First-principles data

Formula & System & Functional & Shortest I–Rh bond length between adsorbate and surface [Å] & C-H bond length of the adsorbed species [Å] & Intra-adsorbate C–C bond length [Å] & C-I bond length of the adsorbed species [Å] \\
\hline
CH3CH2I adsorbed on Rh(111) precovered with 3.0 CH2CHCH2 per nm² & 1.01 nm² cell & rev-vdW-DF2 & 2.66 & 1.10 & 1.50 & 2.32 \\